DFT results

crystal; symmetry; system; theory; result
CsLiPuCl4; P21/m; -; r²SCAN+rVV10 shifted to the HSE06 gap; "refractive index at 589 nm (along b) 1.27; refractive index at 589 nm (nearly perpendicular to the bc plane) 1.88; refractive index at 589 nm (at 10° from c) 1.93"
PrNi2Sb2; P4/nmm, No. 129; -; DFT-r2SCAN; mean interband ε2 from 800 to 2500 nm 32
Ti5TaAl4; P4/mmm; -; DFT-r2SCAN; "resistivity times mean free path along worst axis 136 ×10⁻¹⁶ Ω m²; spin polarisation of current -4 %"
ZnGa2AlAs4; I-42m; -; DFT-r2SCAN; "plasma frequency 3.58 eV; rms Fermi velocity 5.72 ×10⁵ m/s; resistivity times mean free path 23.1 ×10⁻¹⁶ Ω m²"
Tl2VBr2Cl4; C2/m, No. 12; -; r²SCAN+U+rVV10; "nearest neighbours (V–Cl) 2.29 Å; nearest neighbours (V–Br) 2.52 Å; nearest neighbours (Tl–Cl) 3.30 Å"
Rb2K3LiI6; C2/m, No. 12; -; r²SCAN+rVV10; "nearest neighbours (Li–I) 3.18 Å; nearest neighbours (K–I) 3.42 Å; nearest neighbours (Rb–I) 3.56 Å"
La3RuPt; P21/c, No. 14; Ru-99 Mossbauer data; DFT-r2SCAN; "isomer shift against Ru metal (Ru) 0.10 mm/s; quadrupole coupling (Ru) -0.76 mm/s; field gradient Vzz (Ru) -9.76 ×10²¹ V/m²; field gradient's asymmetry (Ru) 0.87"
VMo3Ga2C2; P3m1; -; DFT-r2SCAN; "interband ε2 (0.5 eV) 44; interband ε2 (0.75 eV) 35; interband ε2 (1 eV) 32; interband ε2 (1.25 eV) 31; interband ε2 (1.5 eV) 25; interband ε2 (2 eV) 13"